| crystal | symmetry | method | remark | mixing enthalpy with respect to P42/mnm RuO2 and P42/mnm WO2 [meV/atom] |
|---|---|---|---|---|
| Ru3WO8 | No. 71 | HSE06 | doubtful: the cell and its end members may not have kept one structure | -134.3 |
| RuWO4 | No. 109 | SG4 | doubtful: the cell and its end members may not have kept one structure | -130.1 |